Simulation summary

Calculations on an aluminum-for-hafnium substitution (Al_Hf) in monoclinic hafnium(IV) oxide (charge 0, spin 1/2, about C1 symmetry, nucleus: Hf with 7 O at 2.03 to 2.29 Å, 2.29 Å from the atom with the most spin) with HSE06 hybrid DFT (remark: a lower, rearranged state exists; the isotropic part lacks core polarization) yield an isotropic hyperfine coupling constant of ¹⁷⁷Hf of -15.0 MHz and a ¹⁷⁷Hf anisotropic hyperfine parameter b (A∥ = a + 2b) of -0.80 MHz.